compound, system, theory, remark, result
"H atom transfer from adsorbed CHC to the Al-terminated Al3Ta(110) surface, leaving C2*", -, RPBE//rev-vdW-DF2, not checked against measurements, reaction energy (each species adsorbed separately) 0.83 eV
"Si(100)-(2×1), with one H on each dimer atom", "C atom (in C2HF3O2; bonded to 3 F and C) of reacted CF3COOH (inserted into a surface Si-Si bond), coverage 0.85 per nm²", r²SCAN ΔSCF on r²SCAN+rVV10 geometries, "not checked against measurements; other products may be lower; less sure, as electrons probably drifted into a level that the hole pulls down", core-level C 1s binding-energy shift (relative to C bonded to 3 F and C in gaseous CF3COOH) -2.35 eV; final-state (screening) part of the C 1s shift (relative to C bonded to 3 F and C in gaseous CF3COOH) -1.82 eV
rutile TiO2 with 2 Al for Ti and 1 O vacancy in 16 formula units, "lowest arrangement found, (001) film at 0% biaxial strain, space group Fmm2, the ideal rutile cell's axes a ≤ b", r²SCAN+rVV10, not checked against measurements; functionals disagree on whether it's polar; undoped rutile TiO2 comes out much too soft; includes local shifts around the defects, mean polar displacement of Ti along a 0.033 Å; mean polar displacement of Ti along b 0.033 Å; mean polar displacement of Ti along c 0.000 Å
a-SiO2 with an areal fluorine density of 4.1×10¹⁴ cm⁻², "ligand transfer F* + Hhfac → hfac* + HF, which hands hfac to a top Si atom (originally bonded to 3 O and 1 F), 1.45 nm² cell", HSE06-D3(BJ)//r²SCAN+rVV10, r2SCAN+rVV10 missed its lab check on barriers; a lower path may exist; one patch of a glass that a learned potential made, "activation barrier (from the adsorbed state) 1.58 eV; transition-state energy (relative to the separated reactants) 0.98 eV; reverse barrier (from the adsorbed products) 0.48 eV; overall barrier (largest rise from any state to a later one, desorption included) 1.58 eV"
Mg_In near the a-HfO2/a-In3GaZn2O8 interface, 3.2 Å into the amorphous In3GaZn2O8 from interface 1, HISS, one site in one model; shallow levels aren't counted, stable charge with the Fermi level at the VBM of amorphous In3GaZn2O8 1 e; stable charge with the Fermi level at the CBM of amorphous In3GaZn2O8 -1 e
Σ3 (112)[1-10] symmetric tilt grain boundary in CsCl-type RuAl, -, GGA-PBEsol, not checked against measurements, work of separation 5.12 J/m²
transformation of Ti(OH)3(OTi(OH)3) into TiBr(OH)3 and Ti(OH)4 by reaction with HBr under aqueous conditions, "undissociated molecules at 1 mol/L in pure water, no explicit solvent", LC-ωPBE-D3(BJ)/SMD//B3LYP-D4, checked against only a few measurements, Gibbs energy of reaction at 25 °C -22.6 kJ/mol
gaseous NbI2⁻, "quintet, anion of: niobium diiodide", B2GP-PLYP-D3(BJ)//ωB97X-D3(BJ), "the singlet is spin-contaminated, so the true gap may differ much", electronic energy of the singlet relative to the quintet 0.65 eV
amorphous InGaZnO4 (cooled at 270 K/ps), "O atom (of a hydroxyl; neighbours In at 2.12 Å (which has 5 O), Zn at 2.17 Å (5 O), In at 2.37 Å (6 O); H at 0.973 Å; 0.97 Å from the defect) at interstitial H (charge +1; as a hydroxyl; nearest metals Ga at 2.6 Å, Zn at 2.7 Å, In at 2.7 Å, In at 3.0 Å and In at 3.0 Å)", r²SCAN, such values missed their lab check; a learned potential made the glass; includes a lasting rearrangement of the glass, quadrupole coupling C_Q of ¹⁷O -5.48 MHz; field-gradient asymmetry η 0.55
SiGe (F-43m) with Sb on 3.12% of the Si sites (7.3×10²⁰ cm⁻³), "ordered alloy, periodic array of neutral dopants, at the undoped r2SCAN lattice, no spin-orbit coupling", r²SCAN, the same calculation in HSE06 missed its lab check, optical effective mass (undoped host with as many electrons in rigid bands) 0.370 m_e; unscreened plasma energy (undoped host with as many electrons in rigid bands) 1.65 eV
aqueous SiH3-Br + OH⁻ reaction (Si-Br bond broken), "3 further explicit waters, etchant at 1 mol/L, direct path with no adduct", LC-ωPBE-D3(BJ)/SMD//B3LYP-D4, "this method missed its lab check; rough, as its top isn't a saddle", "Gibbs energy barrier at 25 °C (largest rise from the reactants or any minimum reached first) 31.1 kJ/mol; log10 of the Eyring rate per bond in s⁻¹ (25 °C, 1 mol/L of etchant) 7.3"
non-polar Pbcn phase of HfO2 with 3.12% of the cations replaced by Mg and 1.56% of the O sites vacant for charge compensation, "clamped to the polar phase's (001) plane at 0% biaxial strain, in its own lowest orientation, one quasi-random Hf31MgO63 cell", r²SCAN+rVV10, not checked against measurements, shortest edge of the pseudocubic cell 5.015 Å; middle edge of the pseudocubic cell 5.223 Å; longest edge of the pseudocubic cell 5.587 Å